We ran r2SCAN+rVV10 on orthorhombic ZrNBr in #59 and found that its field gradient Vzz (Zr) is 9.09 ×10²¹ V/m², its field gradient's asymmetry (Zr) is 0.38, its quadrupole coupling size (Zr) is 38.7 MHz, its highest NQR line (Zr) is 11.3 MHz, its field gradient Vzz (N) is 0.56 ×10²¹ V/m² and its field gradient's asymmetry (N) is 0.45.
We ran r2SCAN+rVV10 shifted to the HSE06 gap on rhombohedral PuDy3K4S8 in #166 and found that its refractive index at long wavelengths is 2.12, its electronic permittivity is 4.47, its refractive index at 589 nm is 2.21, its birefringence at long wavelengths is 0.134, its birefringence at 589 nm is 0.184 and its onset of direct absorption at 1 per μm is 2.67 eV.
When triclinic FeCO7S in #2 is calculated with r2SCAN+U+rVV10 shifted to the HSE06 gap, the refractive index at long wavelengths is 1.89, the electronic permittivity is 3.56, the refractive index at 589 nm is 2.20, the birefringence at long wavelengths is 0.495, the birefringence at 589 nm is 1.096 and the onset of direct absorption at 1 per μm is 2.41 eV.
We ran r²SCAN on CaY12Ni6 in Im-3 and found that its states at the Fermi level is 0.93 per eV per atom.
When Ca3RuGa3Ge2 in P-62m is calculated with r²SCAN, the states at the Fermi level per eV per atom of its element (Ca 3d) is 0.38, the states at the Fermi level per eV per atom of its element (Ru 4d) is 1.23, the states at the Fermi level per eV per atom of its element (Ga 4s) is 0.072, the states at the Fermi level per eV per atom of its element (Ga 4p) is 0.54, the states at the Fermi level per eV per atom of its element (Ge 4s) is 0.025 and the states at the Fermi level per eV per atom of its element (Ge 4p) is 0.42.
We ran r²SCAN on orthorhombic Pt2YLaGe4 in #71 and found that its mean Bader basin volume (La) is 22.3 Å³, its mean Bader basin volume (Y) is 14.8 Å³, its mean Bader basin volume (Pt) is 23.2 Å³ and its mean Bader basin volume (Ge) is 19.2 Å³.
We ran r²SCAN on cubic RhLuF6 in #225 and found that its electrons per atom (filled shells, F 2p) is 5.6 and its band centre from the valence band top (filled shells, F 2p) is -4.32 eV.
We ran r2SCAN+U on Bi2NiCrO6 in P21/c and found that its electrons per atom (filled shells, Cr 3d) is 4.0, its band centre from the Fermi level (filled shells, Cr 3d) is -2.84 eV, its electrons per atom (filled shells, O 2p) is 5.0 and its band centre from the Fermi level (filled shells, O 2p) is -3.49 eV.
When ScCo2NiC in P4/mmm is calculated with r²SCAN, the bulk modulus is 188 GPa.
When orthorhombic Mo4Gd4O11 in #55 is calculated with r2SCAN+U, the electrons per atom (filled shells, Gd 5d) is 1.2, the band centre from the valence band top (filled shells, Gd 5d) is -3.68 eV, the electrons per atom (filled shells, Gd 4f) is 7.1, the band centre from the valence band top (filled shells, Gd 4f) is -3.46 eV, the electrons per atom (filled shells, Mo 4d) is 4.3 and the band centre from the valence band top (filled shells, Mo 4d) is -3.21 eV.
When orthorhombic Au2Cu3 in #71 is calculated with r²SCAN, the nearest neighbours (Cu–Cu) is 2.49 Å and the nearest neighbours (Cu–Au) is 2.66 Å.
When orthorhombic Pt2MgSc in #65 is calculated with r²SCAN, the plasma frequency is 6.33 eV, the rms Fermi velocity is 7.78 ×10⁵ m/s, the resistivity times mean free path is 10.3 ×10⁻¹⁶ Ω m², the lowest plasma frequency is 3.09 eV, the highest plasma frequency is 7.72 eV and the resistivity times mean free path along best axis is 7.59 ×10⁻¹⁶ Ω m².
When triclinic Sn2S3O12 in #2 is calculated with r²SCAN, the shear modulus is 22.9 GPa, the Young's modulus is 55.5 GPa, the Poisson ratio is 0.21, the density is 3.76 g/cm³, the hydrostatic bulk modulus is 31.1 GPa and the universal anisotropy index is 0.95.
When rhombohedral CeTlNa2Br6 in #146 is calculated with r2SCAN+U, the volume is 34.6 Å³/atom.
We ran r²SCAN on monoclinic Al4La5 in #12 and found that its interband ε2 (0.5 eV) is 77, its interband ε2 (0.75 eV) is 54, its interband ε2 (1 eV) is 41, its interband ε2 (1.25 eV) is 36, its interband ε2 (1.5 eV) is 32 and its interband ε2 (2 eV) is 22.
When orthorhombic Fe2Y7Se2 in #44 is calculated with r²SCAN, the mean Bader basin volume (Y) is 20.5 Å³, the mean Bader basin volume (Fe) is 34.9 Å³ and the mean Bader basin volume (Se) is 32.5 Å³.